Computed values

the gas-phase abstraction Sc(acac)3 + OH → Sc(CH3C(O)CHC(CH2)O)(acac)2 + H2O, acac: acetylacetonate / ωB97X-D3(BJ) / partial atomic charge (Hirshfeld) on Sc in product 1: 0.53 e / length of the new oxygen–hydrogen bond in the second reaction product: 0.96 Å / Mayer bond order of the new O-H bond in the second product: 1.00 / Hirshfeld partial charge q(O) in the second product: -0.33 e
elementary step CH₃CH(CH₃)OH* → CH₃CH(CH₂)OH* + H* on CH₃-covered Ru(0001) with 5.9 preadsorbed CH₃ per nm², 1.02 nm² surface supercell / harmonic transition-state theory on optB88-vdW//rev-vdW-DF2 (remark: the same calculation in rev-vdW-DF2 missed its lab check on clean surfaces' barriers; may be too fast, as any rise to the separated fragments isn't counted) / log10 of the rate constant of the forward reaction in s⁻¹ at 200 °C: 3.6 / log10 of the rate constant of the forward reaction in s⁻¹ at 300 °C: 5.0 / log10 of the rate constant of the forward reaction in s⁻¹ at 400 °C: 6.1
HfF4(100), ligand transfer F* + CH3COOH → CH3COO* + HF, which hands CH3COO to a top Hf atom (originally bonded to 6 F), 1.52 nm² cell / r2SCAN+rVV10 / r(O-Hf) at the TS, bond formed: 2.16 Å / r(H-F) at the TS, bond formed: 1.06 Å / H-O separation at the saddle point (bond broken in the reaction): 1.32 Å / F-Hf separation at the saddle point (bond broken in the reaction): 2.13 Å / lower bound on the imaginary frequency of the transition state: 328 cm-1
O-deficient site (V_O) with added Se close to the a-Al₂O₃/a-InGaZnO₄ interface, d_int = 0.2 Å (in a-InGaZnO₄, from interface #1) / HISS (remark: one site in one model; a lower structure may be missing; the passivant doesn't stay bonded at the defect; includes a wider rearrangement of the stack; its depth differs with its charge; not checked against measurements) / Eb(Se) at EF = midgap of a-InGaZnO₄ (vs. free Se atom, Eb > 0 means bound): 3.40 eV
3C-carborundum, vacancy–P defect pair (Vac_{Si}–P_{Si}), 3C polytype, charge -1, spin 1, about Cs symmetry, nucleus: C with 3 Si at 1.82 to 1.83 Å, with the most spin, mean of 2 alike / DD-PBE0 on HSE06 geometries / ¹³C isotropic hyperfine parameter a_iso: 61.7 MHz / b(¹³C) (where A∥ = a + 2b): 23.2 MHz / Voronoi spin population of the atom: 0.530 electrons
theta-aluminum(III) oxide, Mg–Hf defect pair (Mg_{Al}–Hf_{Al}), charge -1, spin 1/2, on the Al site with 6 O at a mean 1.93 Å and the Al site with 6 O at a mean 1.93 Å, about C1 symmetry, nucleus: Al with 6 O at 1.80 to 1.98 Å, 3.06 Å from the atom with the most spin / DD-PBE0 on HSE06 geometries (remark: the isotropic part lacks core polarization) / ²⁷Al Fermi contact coupling A_iso: 61.6 MHz / axial part b of the aluminum-27 hyperfine interaction (A∥ = A_iso + 2b): 1.70 MHz
elementary step Rh(CH₂CHCH₂)₃* → Rh(CH₂CHCH₂)₂(CH₂CHCH)* + H* on CO-covered Rh(211) with 7.3 preadsorbed CO per nm², 1.78 nm² surface supercell / rev-vdW-DF2 (remark: this method missed its lab check on clean surfaces' barriers; the barrier may be too high, as the path starts above the reactants' lowest state; any barrier to entering the layer is left out) / ETS relative to the gas-phase reactant: -1.69 eV
ordered Hf₀.₅Zr₀.₅O₂ (Pc, no. 7), La–C defect pair (La_{Zr}–C_{O}), polar orthorhombic phase, Hf and Zr in alternate (001) planes, charge -1, at a 4-fold site of O, C1 symmetry, local vibrational mode: the only one, an asymmetric Hf-C-Zr stretch / PBEsol at r2SCAN's lattice (remark: its lab check passed, but had no case like this) / harmonic wavenumber ν̃: 843 cm-1
Si dangling bond with three N back-bonds plus an added H atom near the interface between Si₃N₄ and the polar faces of Al₀.₂₅Ga₀.₇₅N, 1.0 Å deep in a-Si₃N₄ on N-face Al₀.₂₅Ga₀.₇₅N (000-1), interface 2 / DFT-r2SCAN (remark: one site in one model; a lower structure may be missing; not checked against measurements) / binding energy of H referenced to interstitial H (5.7 Å into the amorphous Si₃N₄), Fermi energy at mid-gap of Al₀.₂₅Ga₀.₇₅N, positive = bound: 0.29 eV
amorphous HfO₂ film on a monolayer of WS₂, O atom (bonded to 2 Hf at 1.94 to 1.99 Å with an angle of 107°; 2.5 Å from the defect's centre; 1.1 Å into the amorphous HfO2 from the interface) at an O vacancy (charge 0; 3.2 Å into the amorphous HfO2 from the interface) in a stack / HSE06 ΔSCF on HSE06+D3(BJ) geometries (remark: atoms' shifts narrowly missed their lab check; one small model of the interface) / O 1s binding energy shift relative to the average inside the defect-free amorphous HfO₂: -1.06 eV
amorphous InGaZnO_x (In/Ga/Zn molar ratio 2/3/1), Zn atom (bonded to 5 O; 3.74 Å from the defect) at interstitial H (charge -1; as H on metal; nearest metals Ga at 1.5 Å, Ga at 2.5 Å, Ga at 2.7 Å, In at 2.9 Å and In at 3.2 Å) / DFT-r2SCAN (remark: not checked against measurements; a learned potential made the glass; usually not the lowest form at this charge; without the cell's charged background, about 0.2 eV higher per unit of positive charge; with the core hole its sign may differ) / initial-state Zn 1s core-level shift (CLS) from the mean Zn binding energy in the defect-free film: -0.54 eV / initial-state zinc 1s core-electron binding energy minus that of the same atom without the defect: -0.01 eV
gas-phase dissociation Sb(OH)(OiPr)2⁻ → Sb(OH)(OiPr)⁻ + OiPr / ωB97M-V//ωB97X-D3(BJ) (remark: not checked against measurements) / dissociation energy at 0 K: 2.54 eV